Within LAK on r2SCAN geometries, an O atom (bonded to 1 In and 2 Ga at 1.80 to 2.38 Å) in amorphous InGaZnO4 generated with a cooling rate of 270 K/ps (quenched structure 1, no defects) (remark: such values missed their lab check; a learned potential made the glass) is found to have a quadrupole coupling C_Q of ¹⁷O of 4.42 MHz.